{"compound": "MAX-phase Mo2GaC(10-10) slab", "system": "slab: large", "method": "RPBE", "adsorption energy of N by RPBE [eV]": -0.34, "adsorption energy of O by RPBE [eV]": -0.56, "adsorption energy of N less that of O by RPBE [eV]": 0.216}
{"compound": "Bi1 Sb1 Te3", "space_group": "No. 160", "system": "point defect Mg_{i}", "method": "the study of a defect (r2SCAN+rVV10, against HSE06's band edges)", "defect's formation energy in mid-gap, under the growth that favours it [eV]": 1.01, "interstitial's formation energy in mid-gap, from its element [eV]": -0.83}
{"compound": "Nb3 Sc2 Si3", "space_group": "No. 38", "method": "r2SCAN+rVV10", "bulk modulus [GPa]": 150}
{"compound": "Hf1 N3 Ti2(103) slab", "space_group": "No. 71", "method": "RPBE", "adsorption energy of H by RPBE [eV]": -0.17}